Computed values

GeSi10C in P3m1, (11-20)-plane biaxial strain: +1.5%, cell clamped out of plane / r2SCAN meta-GGA / energy relative to the unstrained cell 6.271 meV/atom / mean in-plane stress, positive in tension 3.513 GPa
In2Ir2B in Immm, under an applied pressure of 3 GPa / r²SCAN+SOC / volume 16 Å³ per atom
Co3Si in Pm-3m / DFT (PBEsol) / net magnetic moment 0.3 μB per atom
AlGa7N5As3 in P3m1, -1.5% biaxial strain parallel to (0001) / SOGGA / volume 15 Å³ per atom